At the PET-OMat-S+D3(BJ) (machine-learned potential) level, trigonal PbZnI₄ in P3m1, trigonal (remark: without LO-TO splitting) shows a highest zone-center phonon of 155 cm-1.
According to r2SCAN meta-GGA, orthorhombic Mn₃Bi₂O₈ in Cmce, orthorhombic has a largest spin moment on one atom of 3.720 μB.
According to DFT-LDA, hexagonal ordered Si₀.₅Sn₀.₅ in P6₃/mmc, hexagonal has a density of states within about 0.2 eV of the Fermi level of 0.523 states/eV per atom and a mean Fermi velocity of 9.484 10⁵ m/s.
At the r2SCAN meta-GGA level, trigonal InGa₂BN₄ in P3m1, trigonal (under an applied pressure of 8 GPa) shows a hole mass (harmonic mean over directions) of 0.553 m_e.
According to DFT (PBE), HoY2Co9Al6 in P6/mmm has a lattice constant a of 8.967 Å and a lattice constant c of 3.825 Å.
At the PET-OMat-S (machine-learned potential) level, tetragonal MgCdSn₂P₄ in I4̄, tetragonal (+3% (001) biaxial strain, out-of-plane dimension fixed) shows an energy relative to the unstrained cell of 16.28 meV/atom and a mean in-plane stress, positive in tension of 3.137 GPa.
At the DFT (PBEsol) level, hexagonal zirconium(III) nitride in P6₃/mmc, hexagonal (remark: doubtful) shows a mean Fermi velocity of 5.643 10⁵ m/s.
According to DFT (PBEsol), tetragonal PbCaSn₂O₆ in P4/mmm, tetragonal has a density of 7.248 g/cm³, a mean distance to the nearest neighbour of 2.190 Å, a lattice constant a of 5.731 Å, a lattice constant c of 4.050 Å and a mean distance from the Sn site to its 6 nearest neighbours of 2.026 Å.
According to DFT (PBEsol), orthorhombic YAgSe₂ in P2₁2₁2₁, orthorhombic has a hole mass (harmonic mean over directions) of 0.486 m_e.
According to PET-MAD-S 1.6 (machine-learned potential), monoclinic Ag₂In₂SeS₃ in C2, monoclinic has a volume of 25 Å³/atom.
At the SCAN level, orthorhombic Pt₂Pd₂GeSi in Pmmm, orthorhombic shows a density of states within about 0.2 eV of the Fermi level of 0.285 states/eV per atom.
At the DFT (PBE) level, tetragonal Ca₂ScNbO₆ in P4/mmm, tetragonal shows an electron effective mass of 0.42 m_e.